Simulation summary

* orthorhombic (Pca2_1) Hf<sub>0.5</sub>Zr<sub>0.5</sub>O<sub>2</sub>(001) ferroelectric capacitor with Mo(110) electrodes at zero bias, 8 cation planes thick, ordered alloy, bcc Mo strained to fit the film, abrupt single-domain model, polarization counted from cubic fluorite, with 1/6 O added for each outermost cation at its top interface, polarized toward the top interface, planes counted from the interface that the polarization points away from: r²SCAN+rVV10 (remark: not checked against measurements) out-of-plane polar cation-anion offset in cation plane 2 0.27 Å, out-of-plane polar cation-anion offset in cation plane 3 0.29 Å, out-of-plane polar cation-anion offset in cation plane 4 0.29 Å, out-of-plane polar cation-anion offset in cation plane 5 0.29 Å, out-of-plane polar cation-anion offset in cation plane 6 0.30 Å, out-of-plane polar cation-anion offset in cation plane 7 0.30 Å
* a shorted capacitor of polar (Pca21) Hf0.5Zr0.5O2 (001) between W(110) electrodes, 8 cation planes thick, ordered alloy, bcc W strained to fit the film, abrupt single-domain model, polarization counted from cubic fluorite, polarized from bottom to top, with one O moved from the film's outermost layer into the electrode at the bottom interface, one per 79 Å², neutral cell, planes counted from the interface that the polarization points away from: r²SCAN+rVV10 (remark: not checked against measurements; the moved atom left the layer that it was put in) out-of-plane polar cation-anion offset in cation plane 2 0.29 Å, out-of-plane polar cation-anion offset in cation plane 3 0.30 Å, out-of-plane polar cation-anion offset in cation plane 4 0.31 Å, out-of-plane polar cation-anion offset in cation plane 5 0.31 Å, out-of-plane polar cation-anion offset in cation plane 6 0.31 Å, out-of-plane polar cation-anion offset in cation plane 7 0.32 Å